Simulation summary

Calculations on LaNi<sub>4</sub>Sb<sub>2</sub> (R-3m) with HSE06 hybrid DFT yield a V/N of 17.5 Å³/atom.
With DFT (PBEsol), we obtain for Y<sub>2</sub>Co<sub>2</sub>In (P4/mbm) (remark: doubtful) a net spin moment of 0.14 μB/atom.